Simulation summary

a single Co adatom on Ru(0001) with a quarter monolayer of S was studied in transition-state theory on RPBE with r2SCAN+rVV10's prefactor (remark: not checked against measurements; the added element's arrangement is assumed), where its adatom hop rate per path along the easy diffusion direction at 25 °C equals 1.8e+07 s⁻¹, its adatom hop rate per path along the easy diffusion direction at 100 °C equals 2e+08 s⁻¹, its adatom hop rate per path along the easy diffusion direction at 250 °C equals 3.3e+09 s⁻¹ and its adatom hop rate per path along the easy diffusion direction at 400 °C equals 1.5e+10 s⁻¹.